When the (11-21) surface plane of hexagonal Ni5Zn (P63/mcm, hexagonal) is calculated with r2SCAN meta-GGA, the surface energy σ is 2.11 J/m^2.
When the (201) surface of Ti4N (Cmmm) is calculated with r2SCAN meta-GGA, the work function φ is 4.25 eV.
We ran HSE06 hybrid DFT on triclinic B13As3 (P1, triclinic) and found that its theoretical smallest direct band-gap energy Eg,dir is 2.32 eV.
We ran r2SCAN meta-GGA on monoclinic CuMnFeO3 (P21/m, monoclinic) and found that its magnetic moment is 0.00 μB/atom.
When Tl9BiTe6 (I4/m) is calculated with r²SCAN+rVV10, the density ρ is 9.00 g/cm³, the energy above the convex hull of competing phases is -18 meV per atom and the cohesive energy Ec is 2.78 eV per atom.
We ran r2SCAN meta-GGA on cubic Mn3GaB (Pm-3m, cubic) and found that its theoretical VBM–CBM gap is 0.00 eV.
We ran r2SCAN meta-GGA on monoclinic LiSi2O3N (Pc, monoclinic) and found that its cell volume per atom is 11.2 Å3/atom.
When orthorhombic Cu2As2O7 (Fdd2, orthorhombic) is calculated with r²SCAN+U+rVV10, the largest atom-resolved magnetic moment is 0.74 μB, the μ_0M_s is 0.00 T and the energetic preference for ferromagnetism over the lowest-lying alternative ordering is -5 meV per magnetic atom.
When AlSn2Se5F (C2/m) is calculated with r²SCAN+rVV10, the cell volume per atom is 24.7 Å3/atom.
We ran r2SCAN meta-GGA on the (111) surface of Ti2BC (Cmcm) and found that its surface energy σ is 2.22 J/m^2.
When orthorhombic Ti4CrMnInAl (Pmm2, orthorhombic) is calculated with r2SCAN meta-GGA, the G is 59 GPa and the E is 149 GPa.
We ran r2SCAN meta-GGA on the (151) surface plane of orthorhombic Co4NiIr5 (Amm2, orthorhombic) and found that its surface energy σ is 2.59 J/m^2.
When triclinic ZrNbMoS5 (P1, triclinic) is calculated with r²SCAN+rVV10, the cell volume per atom is 18.8 Å3/atom.
We ran r²SCAN+rVV10 on orthorhombic Zn3HfS5 (Pmma, orthorhombic) and found that its theoretical VBM–CBM gap is 1.38 eV.
We ran r2SCAN meta-GGA on tetragonal Be3In2O4 (P-421m, tetragonal) and found that its cell volume per atom is 12.0 Å3/atom.
When monoclinic CuGaO (C2/m, monoclinic) is calculated with r2SCAN meta-GGA, the cell volume per atom is 11.5 Å3/atom.
We ran PBEsol+DMFT at 600 K with a fixed double counting, paramagnetic on tetragonal FeO2 (P42/mnm, tetragonal) (double counting: fixed, bands: pbesol, kelvin: 600) and found that its DMFT bandgap Eg in the PM phase is 0.0 eV, its largest PM-state long-lived site magnetic moment along one axis calculated with DMFT is 2.85 μB and its maximum instantaneous local moment along a single axis (DMFT) is 3.13 μB.
We ran r2SCAN meta-GGA on Sr2Bi3RuO12 (C2/m) and found that its K0 is 86 GPa.
We ran DFT (PBEsol) on ScTi4Co3Pd12 (R3m) and found that its K0 is 199 GPa.
We ran r²SCAN+rVV10 on orthorhombic MgPdBi2 (Cmce, orthorhombic) and found that its cell volume per atom is 24.4 Å3/atom.
When monoclinic LiSc2TaN4 (P21/m, monoclinic) is calculated with r2SCAN meta-GGA, the E_f is -1.71 eV per atom.
We ran r²SCAN+U on orthorhombic MnFe3In4O12 (Pmmn, orthorhombic) and found that its largest atom-resolved magnetic moment is 3.86 μB, its μ_0M_s is 0.00 T and its energetic preference for ferromagnetism over the lowest-lying alternative ordering is -181 meV per magnetic atom.
We ran r2SCAN meta-GGA on orthorhombic Zr5TiN2 (Cmcm, orthorhombic) and found that its cell volume per atom is 17.4 Å3/atom.
We ran r²SCAN+rVV10 on orthorhombic Sn3O2(TeO3) (Cmc21, orthorhombic) and found that its density ρ is 5.54 g/cm³, its energy above the convex hull of competing phases is 422 meV per atom and its cohesive energy Ec is 4.25 eV per atom.
When triclinic PdHf2O5 (P1, triclinic) is calculated with r2SCAN meta-GGA, the E_f is -2.91 eV per atom.
We ran r2SCAN meta-GGA on tetragonal Mn2Pt (I4/mmm, tetragonal) and found that its E_f is -0.53 eV per atom.
When triclinic BaHg2(AsO4)2 (P-1, triclinic) is calculated with r2SCAN meta-GGA, the energy above the convex hull of competing phases is 30 meV per atom.
We ran r2SCAN meta-GGA on the (110) surface plane of orthorhombic FrPtTlSb2 (Cmcm, orthorhombic) and found that its E_vac − E_VBM is 2.97 eV.
When monoclinic Sr2YCoO5 (P21, monoclinic) is calculated with r²SCAN+U, the E_f is -2.79 eV per atom.
We ran r2SCAN meta-GGA on Ti2B2C (P63/mmc) and found that its magnetic moment is 0.00 μB/atom.
When orthorhombic Si3PF (Cmc21, orthorhombic) is calculated with r²SCAN+rVV10, the density ρ is 2.33 g/cm³, the energy above the convex hull of competing phases is 96 meV per atom and the cohesive energy Ec is 4.60 eV per atom.
We ran r2SCAN meta-GGA on Cs8TeSe3 (Pm-3m) and found that its E_f is -1.27 eV per atom.